DFT results

wurtzite CoO(0001) with 5.7 bridging OH per nm² (a model of cobalt's native oxide), MoCl5 adsorbed, 1.40 nm² cell, gas at 10 Pa; transition-state theory on optB88-vdW//r2SCAN+rVV10 (remark: not checked against measurements; includes a rearrangement of the surface; this method nearly closes the oxide's gap); log10 of the equilibrium fractional coverage by the intact molecule, ignoring reactions (250 °C): 0.0
the aqueous cleavage of the Si-O bond of Si(OH)3-OHf(OH)3 (a cluster model of a silicate of Hf) by H3PO4, 3 further explicit waters, etchant at 1 mol/L, associative path; r2SCAN-D4/SMD//B3LYP-D4 (remark: this method missed its lab check; the change with temperature is unreliable; the metal has fewer neighbors than in many solids, so may react far more easily than its film; the metal may hold too few waters; forms with a further bridge, which can be much lower, were left out); log10 of the Eyring rate per bond in s⁻¹ (80 °C, 1 mol/L of etchant): 3.2; log10 of the Eyring rate per bond in s⁻¹ (160 °C, 1 mol/L of etchant): 5.2
gas-phase ligand exchange between RuF₅ and Al(CH₃)₃ to form Ru(CH₃)F₄ and Al(CH₃)₂F; ωB97X-D3(BJ); Ru-C distance (new bond in the first product): 2.02 Å; Ru-C Mayer bond order (new bond in the first product): 1.04; Hirshfeld charge on the Ru in the first product: 0.89 e; Al-F distance (new bond in the second product): 1.67 Å; Al-F Mayer bond order (new bond in the second product): 1.06; Hirshfeld charge on the Al in the second product: 0.65 e
the reaction C2H4* + O* → CH2CH* + OH* on Rh(111); RPBE//rev-vdW-DF2; activation barrier from the separately adsorbed reactants: 1.59 eV
niobium carbide (NbC) (space group Fm3̄m), diffusion of interstitial molybdenum; optB86b-vdW on r2SCAN geometries (remark: not checked against measurements); migration barrier (in all three dimensions): 0.27 eV; solution energy at the highest saddle (against bulk Mo): 9.66 eV
wurtzite gallium nitride (space group P6₃mc), antisite nitrogen on the gallium sublattice, in its lowest form at each charge; DD-r2SCAN (remark: not checked against measurements); lowest principal value of the elastic dipole (positive if it expands the crystal) (charge +2, Fermi level at the valence band top): -9.4 eV; middle principal value of the elastic dipole (positive if it expands the crystal) (charge +2, Fermi level at the valence band top): -3.7 eV; highest principal value of the elastic dipole (positive if it expands the crystal) (charge +2, Fermi level at the valence band top): 12.9 eV
F/a-Al₂O₃ at 7.2 F atoms nm⁻², C atom (in CH3; bonded to 3 H, and to Al of the surface) of reacted InMe3 (split into C2H6In (on F) and CH3 (on Al)), coverage 0.90 per nm²; HSE06 ΔSCF on r2SCAN+rVV10 geometries (remark: its lab check passed, but had no case like this; one small patch, and a learned potential made the glass; the surface is metastable, as it has a lower form; other products may be lower); core-level C 1s binding energy (from the vacuum level of the adsorbate-free surface, calibrated to one measured line): 290.41 eV
amorphous InGaZnO4 (cooled at 270 K/ps), Zn atom (bonded to 5 O at 1.94 to 2.31 Å), defect-free, quenched sample 8; r²SCAN (remark: such values missed their lab check; a learned potential made the glass; the sign means little, as η is near 1); quadrupole coupling C_Q of ⁶⁷Zn: -18.9 MHz; field-gradient asymmetry η: 0.94